Formula, Space group, Case, Theory, Remark, Result
scandium trialuminide, "Pm-3m, cubic", "unsupported 0.94-nm-thick nanosheet with (111) faces, made, thickness 4 ML, temperature 300 K, current direction [10-1]", PBEsol on rescaled r²SCAN geometries, not checked against measurements, ballistic conductance per width (Fermi level shifted by -0.2 eV) 4.74 G₀/nm; ballistic conductance per width (Fermi level shifted by -0.1 eV) 5.48 G₀/nm; ballistic conductance per width (Fermi level shifted by +0.1 eV) 5.45 G₀/nm; ballistic conductance per width (Fermi level shifted by +0.2 eV) 4.82 G₀/nm
gold, "Fm-3m, cubic", "unsupported 1.17-nm-thick nanosheet with (110) faces, made, thickness 8 ML, temperature 300 K, current direction [1-10]", RPBE on rescaled r²SCAN geometries, not checked against measurements, ballistic conductance per width 13.7 G₀/nm; ballistic conductance per cross-sectional area 0.894 ×10¹⁵ S/m²; ratio to the bulk's ballistic conductance per area 1.02; ratio to the bulk's conductivity (at the same constant relaxation time) 0.955
zirconium(III) nitride, "Fm-3m, cubic", "unsupported 0.92-nm-thick nanosheet with (100) faces, made, thickness 4 ML, temperature 300 K, current direction [001]", r2SCAN meta-GGA, not checked against measurements, ballistic conductance per width (Fermi level shifted by -0.2 eV) 9.98 G₀/nm; ballistic conductance per width (Fermi level shifted by -0.1 eV) 10.8 G₀/nm; ballistic conductance per width (Fermi level shifted by +0.1 eV) 11.8 G₀/nm; ballistic conductance per width (Fermi level shifted by +0.2 eV) 12.4 G₀/nm
nickel monoaluminide, "Pm-3m, cubic", "unsupported 1.73-nm-thick nanosheet with (111) faces, made, 21 atomic layers, Al-terminated on both sides, T = 300 K, transport along [10-1]", RPBE on rescaled r²SCAN geometries, not checked against measurements, ballistic conductance per width 16.3 G₀/nm; ballistic conductance per cross-sectional area 0.715 ×10¹⁵ S/m²; ratio to the bulk's ballistic conductance per area 0.717; ratio to the bulk's conductivity (at the same constant relaxation time) 0.592
platinum, "Fm-3m, cubic", "unsupported 4.98-nm-thick nanosheet with (111) faces, made, thickness 22 ML, temperature 300 K, current direction [1-21]", RPBE on rescaled PBEsol geometries, not checked against measurements, ballistic conductance per width (Fermi level shifted by -0.2 eV) 115 G₀/nm; ballistic conductance per width (Fermi level shifted by -0.1 eV) 119 G₀/nm; ballistic conductance per width (Fermi level shifted by +0.1 eV) 92.1 G₀/nm; ballistic conductance per width (Fermi level shifted by +0.2 eV) 75.6 G₀/nm
niobium monoarsenide, "I4_1md, tetragonal", "unsupported 1.77-nm-thick nanosheet with (001) faces, made, non-symmetric slab, 12 layers of atoms with niobium topmost, at 300 K, current parallel to the less resistive <100> axis in the film plane", r2SCAN meta-GGA, "not checked against measurements; magnetic here, unlike the bulk, perhaps spuriously", ballistic conductance per width 5.24 G₀/nm; ballistic conductance per cross-sectional area 0.229 ×10¹⁵ S/m²; ratio to the bulk's ballistic conductance per area 4.55; ratio to the bulk's conductivity (at the same constant relaxation time) 3.62; share of the ballistic conductance in the majority spin channel 50 %
osmium, "P6_3/mmc, hexagonal", "unsupported 1.19-nm-thick nanosheet with (10-10) faces, made, thickness 10 atomic layers, two Os-terminated surfaces, each cut 0.79 Å above the underlying layer, T = 300 K, I ∥ [1-210]", r2SCAN meta-GGA, "not checked against measurements; magnetic here, unlike the bulk, perhaps spuriously; functionals differ widely on its moments", ballistic conductance per width (Fermi level shifted by -0.2 eV) 18.4 G₀/nm; ballistic conductance per width (Fermi level shifted by -0.1 eV) 19.2 G₀/nm; ballistic conductance per width (Fermi level shifted by +0.1 eV) 20.0 G₀/nm; ballistic conductance per width (Fermi level shifted by +0.2 eV) 19.5 G₀/nm
molybdenum monophosphide, "P-6m2, hexagonal", "unsupported 1.11-nm-thick nanosheet with (0001) faces, made, 7 atomic layers, Mo-terminated on both sides, ordered F adlayer of 5.5 atoms/nm² on the top surface, T = 300 K, transport along [11-20]", RPBE on rescaled r²SCAN geometries, not checked against measurements; functionals differ widely on its moments, ballistic conductance per width (Fermi level shifted by -0.2 eV) 9.04 G₀/nm; ballistic conductance per width (Fermi level shifted by -0.1 eV) 8.61 G₀/nm; ballistic conductance per width (Fermi level shifted by +0.1 eV) 7.18 G₀/nm; ballistic conductance per width (Fermi level shifted by +0.2 eV) 6.96 G₀/nm
titanium disilicide, "Fddd, orthorhombic", "unsupported 1.07-nm-thick nanosheet with (001) faces, made, axes chosen so that a < b < c, 5-atomic-layer slab, ordered oxygen overlayer on the upper surface, coverage 5.1 atoms nm⁻², 300 K, current in the [1-10] direction", RPBE on rescaled r²SCAN geometries, not checked against measurements, ballistic conductance per width 5.40 G₀/nm; ballistic conductance per cross-sectional area 0.389 ×10¹⁵ S/m²; ratio to the bulk's ballistic conductance per area 0.634; ratio to the bulk's conductivity (at the same constant relaxation time) 0.332
RuAl, Pm-3m, "free-standing 0.45 nm thick (100) film, 3 atomic layers, both faces Al-terminated, 300 K, current along [011]", RPBE on rescaled r²SCAN geometries, not checked against measurements, ballistic conductance per width (Fermi level shifted by -0.2 eV) 2.27 G₀/nm; ballistic conductance per width (Fermi level shifted by -0.1 eV) 2.85 G₀/nm; ballistic conductance per width (Fermi level shifted by +0.1 eV) 3.56 G₀/nm; ballistic conductance per width (Fermi level shifted by +0.2 eV) 3.97 G₀/nm
copper, "Fm-3m, cubic", "unsupported 1.14-nm-thick nanosheet with (110) faces, made, thickness 9 ML, temperature 300 K, current direction [001]", RPBE on rescaled r²SCAN geometries, not checked against measurements, ballistic conductance per width 13.5 G₀/nm; ballistic conductance per cross-sectional area 0.894 ×10¹⁵ S/m²; ratio to the bulk's ballistic conductance per area 0.851; ratio to the bulk's conductivity (at the same constant relaxation time) 0.751
aluminium, "Fm-3m, cubic", "unsupported 0.42-nm-thick nanosheet with (110) faces, made, thickness 3 ML, temperature 300 K, current direction [1-10]", PBEsol on rescaled r²SCAN geometries, not checked against measurements, ballistic conductance per width (Fermi level shifted by -0.2 eV) 8.80 G₀/nm; ballistic conductance per width (Fermi level shifted by -0.1 eV) 9.17 G₀/nm; ballistic conductance per width (Fermi level shifted by +0.1 eV) 9.60 G₀/nm; ballistic conductance per width (Fermi level shifted by +0.2 eV) 9.75 G₀/nm